First-principles data

When lithium at an interstitial site complexed with barium at the hafnium position (Liᵢ–Ba(Hf)) in baddeleyite-type HfO₂ (in its lowest form at each charge) is calculated with HSE06 (remark: not checked against measurements), the change in charged-state formation energy at EF = VBM, q = -1, hydrostatic ΔV/V = -1.5% is 494 meV, the change in charged-state formation energy at EF = VBM, q = -1, hydrostatic ΔV/V = +1.5% is -495 meV, the change in defect formation energy at -2% biaxial strain in the (001) plane for charge state -1, with the Fermi level at the VBM is 825 meV, the formation energy change ΔE_form at the VBM for defect charge -1 (uniaxial stress ∥ [100], -1% strain) is 181 meV and the formation energy change ΔE_form at the VBM for defect charge -1 (uniaxial stress ∥ [100], +1% strain) is -194 meV. We ran HSE06 on Ge on Ga's site next to N on O's site in β-Ga2O3 (C2/m) (in its lowest form at each charge) (remark: the pair may not be bound; not checked against measurements) and found that its change in charged-state formation energy at EF = VBM, q = +2, hydrostatic ΔV/V = -1.5% is 29 meV, its change in charged-state formation energy at EF = VBM, q = +2, hydrostatic ΔV/V = +1.5% is -28 meV, its change in defect formation energy at -2% biaxial strain in the (001) plane for charge state +2, with the Fermi level at the VBM is 317 meV, its change in defect formation energy at +2% biaxial strain in the (001) plane for charge state +2, with the Fermi level at the VBM is -103 meV, its formation energy change ΔE_form at the VBM for defect charge +2 (uniaxial stress ∥ [100], -1% strain) is 87 meV and its formation energy change ΔE_form at the VBM for defect charge +2 (uniaxial stress ∥ [100], +1% strain) is -81 meV. When silicon at the aluminum position complexed with calcium at the aluminum position (Si(Al)–Ca(Al)) in w-AlN (in its lowest form at each charge) is calculated with HSE06 (remark: the spin is unsure; the pair may not be bound; not checked against measurements), the change in charged-state formation energy at EF = VBM, q = +2, hydrostatic ΔV/V = -1.5% is 182 meV, the change in charged-state formation energy at EF = VBM, q = +2, hydrostatic ΔV/V = +1.5% is -178 meV, the change in defect formation energy at -2% biaxial strain in the (001) plane for charge state +2, with the Fermi level at the VBM is 44 meV, the formation energy at -1% strain under [100] uniaxial stress relative to the unstrained crystal, charge state +2, energetically most favourable orientation, Fermi level at the valence band maximum is -17 meV and the formation energy at +1% strain under [100] uniaxial stress relative to the unstrained crystal, charge state +2, energetically most favourable orientation, Fermi level at the valence band maximum is -33 meV. When vanadium at the silicon position complexed with chlorine at the carbon position in 4H-SiC (P6₃mc) (in its lowest form at each charge) is calculated with HSE06 (remark: not checked against measurements), the change in charged-state formation energy at EF = VBM, q = +3, hydrostatic ΔV/V = -1.5% is 272 meV, the change in charged-state formation energy at EF = VBM, q = +3, hydrostatic ΔV/V = +1.5% is -268 meV, the change in defect formation energy at -2% biaxial strain in the (001) plane for charge state +3, with the Fermi level at the VBM is 1131 meV, the change in defect formation energy at +2% biaxial strain in the (001) plane for charge state +3, with the Fermi level at the VBM is -605 meV, the formation energy at -1% strain under [100] uniaxial stress relative to the unstrained crystal, charge state +3, energetically most favourable orientation, Fermi level at the valence band maximum is 369 meV and the formation energy at +1% strain under [100] uniaxial stress relative to the unstrained crystal, charge state +3, energetically most favourable orientation, Fermi level at the valence band maximum is -74 meV.